Calculated properties

Within LAK, a neutral Pt_Ge center in platinum digermanide [Pnnm, #58] (calculated in a cell of 24 atoms) is found to have an average DOS within approximately ±0.4 eV of the Fermi level of 0.381 states/eV per atom.
Within PBE, a neutral V_Ga center in Zr2Ga [I4/mcm, #140] (calculated in a cell of 24 atoms) is found to have an average DOS within approximately ±0.4 eV of the Fermi level of 1.034 states/eV per atom.
C15 HfW2 [Fd-3m] was studied in r2SCAN, where its average DOS within approximately ±0.4 eV of the Fermi level equals 0.410 states/eV per atom.
WReS4 [C2/m, #12] was studied in rev-vdW-DF2, where its average DOS within approximately ±0.4 eV of the Fermi level equals 0.416 states/eV per atom.
Within PBE, Ni3Al5 [C2/m, #12] is found to have an average DOS within approximately ±0.4 eV of the Fermi level of 0.405 states/eV per atom.
A Sn_In center in PdIn [R-3m, #166] (site fraction 1/16) was studied in WC, where its average DOS within approximately ±0.4 eV of the Fermi level equals 0.392 states/eV per atom.
fluorite-type Al2Cu was studied in r2SCAN, where its average DOS within approximately ±0.4 eV of the Fermi level equals 0.259 states/eV per atom.
Within PBEsol, As substituting for Ge in Ti3C2Ge [P63/mmc] (1 in 8) is found to have an average DOS within approximately ±0.4 eV of the Fermi level of 0.319 states/eV per atom.
Within LDA, Zn substituting for Ga (next to 4 P) in Ga3P2Sb [P3m1] (8.33% Zn) is found to have an average DOS within approximately ±0.4 eV of the Fermi level of 0.088 states/eV per atom.
Within PBE+D3(BJ), NaBa3N [P6_3/mmc, #194] is found to have an average DOS within approximately ±0.4 eV of the Fermi level of 0.776 states/eV per atom.
scandium diboride [Cmmm, #65] was studied in PBEsol, where its average DOS within approximately ±0.4 eV of the Fermi level equals 0.294 states/eV per atom, its directionally averaged bare plasma frequency equals 5.646 eV and its directionally averaged resistivity–mean free path product equals 9.768 10⁻¹⁶ Ω m².
A neutral Ge_Sn center in SnSi3CGe3 [P3m1, #156] (calculated in a cell of 32 atoms) was studied in PBEsol, where its average DOS within approximately ±0.4 eV of the Fermi level equals 0.090 states/eV per atom.
A Cu_Ni center (next to 4 Fe, 2 Ni, 3 Pd and 3 Pt) in Fe3Pt2Pd3Ni4 [P2/m, #10] (Cu doping level: 25%) was studied in r2SCAN, where its average DOS within approximately ±0.4 eV of the Fermi level equals 0.633 states/eV per atom, its spin polarisation of the electronic states near the Fermi level equals -54.56 %, its M_tot per cell equals 14.01 μB and its largest atomic spin magnetic moment equals 3.409 μB.
Within r2SCAN, Ti4Si3Ge [Fmmm] is found to have an average DOS within approximately ±0.4 eV of the Fermi level of 0.563 states/eV per atom.
Within PBE, an O_N center (next to 4 Hf and 2 Ti) in ordered Hf0.75Ti0.25N [Pm-3m, #221] (site fraction 1/16) is found to have an average DOS within approximately ±0.4 eV of the Fermi level of 0.367 states/eV per atom.
Within r2SCAN, a neutral V_N center in MoW2N3 [R32, #155] (calculated in a cell of 24 atoms) is found to have an average DOS within approximately ±0.4 eV of the Fermi level of 0.431 states/eV per atom.